Computed values

Task: estimate the r²SCAN result for Ca diffusion along the Σ11 (113)[1-10] symmetric tilt grain boundary in fcc Rh (remark: this method missed its lab check).
Answer: segregation energy from its most stable site in bulk Rh (negative if bound) -0.66 eV